Simulation summary

## Ga_Si substitutional defect at the interface between Ag(111) and Si(111), 1.95×10¹⁴ per cm²
r2SCAN results
remark: another sort of site lies lower; an idealized interface; this method failed its lab check
relative energy when substituting for Si in the bulk-like region of Si (main interface site = 0): 0.48 eV
E(Si site, 6th atomic layer of Si) − E(main interface site): 0.44 eV
E(Si site, 3rd atomic layer of Si) − E(main interface site): 0.32 eV
ΔE (substituting for Si in Si atomic layer 2, relative to the main interface site): 0.21 eV
energy on the substitutional site in the first atomic layer of Si relative to the main interface site: 0.00 eV
energy on the substitutional site in the first atomic layer of Ag relative to the main interface site: -0.51 eV

## VPd₃ deposited on 6H-SiC(0001)
r2SCAN results
specific interfacial energy: 0.84 J/m^2

## two-layer SnI₄O₁₂ slab
r²SCAN+rVV10 results
work of separation: 0.683 J/m^2
interlayer shear stiffness: 49.6 GPa/nm
vertical gap between the layers' outermost atomic centres: 1.039 Å

## HfO₂ with an OsPt metal gate
r²SCAN with HSE06 band edges results
remark: a learned potential made the glass; doubtful
ΦBp: 3.021 eV

## P4/mmm FePt(001) on F-43m InP(100)
r²SCAN+rVV10 results
minimum interfacial distance: 2.31 Å
interfacial dipole shift: -1.30 eV

## Pm-3m YMg(100) on I-4 ZnGa2S4(100)
r²SCAN+rVV10 results
minimum interfacial distance: 2.57 Å
interfacial dipole shift: -2.29 eV

## IrSi deposited on Si(100), with segregated Ti
r2SCAN results
specific interfacial energy: 0.90 J/m^2

## amorphous SiTiO4 on GaN
r2SCAN results
remark: a learned potential made the glass
ρ (insulator): 2.429 g cm⁻³
high-frequency dielectric constant of the insulator: 2.849

## TaNi₃ deposited on diamond(100)
r²SCAN with HSE06 band edges results
remark: this method failed its lab check
ΦBn: 4.65 eV
ΦBp: 0.64 eV

## Zn in place of Ge or Si at the interface of Ge on Si(110), 1.59×10¹⁴ per cm²
r2SCAN results
relative energy when substituting for Si in the bulk-like region of Si (main interface site = 0): 0.84 eV
relative energy when substituting for Si in the 5th Si atomic layer (main interface site = 0): 0.82 eV
E(Si site, 3rd atomic layer of Si) − E(main interface site): 0.75 eV
ΔE (substituting for Si in Si atomic layer 2, relative to the main interface site): 0.67 eV
energy on the substitutional site in the first atomic layer of Si relative to the main interface site: 0.44 eV
energy on the substitutional site in the first atomic layer of Ge relative to the main interface site: 0.17 eV

## CdS(100) [F4̄3m] deposited on InGaP₂(001) [P4̄m2] [zincblende (100)], lattice match 4
r²SCAN+rVV10 with HSE06 band edges results
remark: not checked against measurements
barrier height for holes going from the film to the substrate: -0.77 eV
barrier height for electrons going from the substrate to the film: -0.44 eV

## Ca5Si3 on Si(001), with segregated F
r²SCAN with HSE06 band edges results
remark: this method failed its lab check
ΦBn: 0.92 eV
ΦBp: 0.20 eV

## interface of AlAs with Ge₁₋ₓSnₓ (x = 0.03125), pseudomorphic on GaAs(110)
HSE06 + spin-orbit coupling results
remark: this method failed a lab check: barrier for electrons
barrier height for electrons going from the first layer to the second layer: -0.056 eV

## Ga₂O₃(0001) [R3̄c] covered by Ni₂In₃(0001) [P3̄m1]
r²SCAN+rVV10 results
remark: this method failed a lab check: work of separation
work of separation: 1.19 J/m^2

## interface of InAs with AlₓGa₁₋ₓSb (x = 0.0625), pseudomorphic on InAs(001)
HSE06 + spin-orbit coupling results
barrier height for electrons going from the first layer to the second layer: 0.928 eV
barrier height for holes going from the first layer to the second layer: -0.576 eV
computed band gap Eg of the first layer: 0.300 eV
computed band gap Eg of the second layer: 0.652 eV

## HfO₂ with a NiRu metal gate
r2SCAN results
remark: a learned potential made the glass
work function Φ of the detached electrode: 4.427 eV
unrelaxed work of adhesion: 1.907 J/m^2

## LaSn₃ deposited on AlGaN₂(101̄0)
r²SCAN with HSE06 band edges results
remark: this method failed its lab check
ΦBn: 1.88 eV
ΦBp: 2.30 eV

## BaTiO₃(100) [Amm2] covered by RuO₂(110) [P4₂/mnm]
r²SCAN+rVV10 results
minimum interfacial distance: 1.87 Å
interfacial dipole shift: -0.18 eV

## Ag(110) [Fm3̄m]/AlAs(110) [F4̄3m]
r²SCAN+rVV10 with HSE06 band edges results
remark: this method failed a lab check: a barrier's change between two metals on one substrate
ΦBn: 0.99 eV
ΦBp: 0.99 eV

## NdSF(001) [P4/nmm] deposited on HgCdTe₂(001) [P4̄m2] [zincblende (100)]
r²SCAN+rVV10 with HSE06 band edges results
remark: 4f levels left out
barrier height for holes going from the film to the substrate: -1.71 eV
barrier height for electrons going from the substrate to the film: -0.09 eV

## crystalline AgW on amorphous ZrO2 with 7 O/nm² between them
r2SCAN results
remark: a learned potential made the glass
work function Φ of the detached electrode: 5.274 eV
unrelaxed work of adhesion: 2.059 J/m^2

## LaB₆ deposited on c-BN(110)
r2SCAN results
specific interfacial energy: 4.05 J/m^2

## SiC(110) [F4̄3m] covered by Ru(101̄0) [P6₃/mmc]
r²SCAN+rVV10 results
minimum interfacial distance: 1.99 Å
interfacial dipole shift: -0.40 eV

## ZrO₂ with a CuTa metal gate
r2SCAN results
remark: a learned potential made the glass; this method failed a lab check: effective work function on HfO₂
eWF: 3.972 eV

## Ca₄Sb₂O(001) [I4/mmm] covered by Nb₃Te(100) [Pm3̄n]
r²SCAN+rVV10 results
minimum interfacial distance: 2.78 Å
interfacial dipole shift: 0.69 eV

## Ni(001)/calcite-structured MgCO₃(101̄4)
r²SCAN+rVV10 with HSE06 band edges results
ΦBn: 2.60 eV

## Fm-3m GeTe(110) on F-43m BAs(110)
r²SCAN+rVV10 results
work of separation: 1.23 J/m^2
minimum interfacial distance: 2.14 Å
interfacial dipole shift: -0.69 eV

## PtTe₂(0001) [P3̄m1]/AlInAs₂(100) [P4̄m2] [zincblende (110)]
r²SCAN+rVV10 with HSE06 band edges results
remark: this method failed a lab check: a barrier's change between two metals on one substrate
ΦBn: 0.60 eV
ΦBp: 0.80 eV

## Zn₂SnO₄(101) [Imma] [spinel (111)] covered by CaSnF₆(011̄2) [R3̄]
r²SCAN+rVV10 results
work of separation: 0.78 J/m^2
minimum interfacial distance: 2.02 Å
interfacial dipole shift: 1.91 eV

## monolayer GeI₂ stacked on monolayer HfNBr
r²SCAN+rVV10 with HSE06 band edges results
remark: this method failed a lab check: barrier for holes
barrier height for holes going from the bottom layer to the top layer: -0.749 eV

## NbS deposited on Ge(110)
r²SCAN with HSE06 band edges results
remark: this method failed its lab check
ΦBn: 0.56 eV
ΦBp: 0.09 eV

## HfO₂ with a crystalline MoZrC₂ metal gate, with 4.5 interfacial O atoms per nm²
r2SCAN results
remark: a learned potential made the glass
work function Φ of the detached electrode: 5.079 eV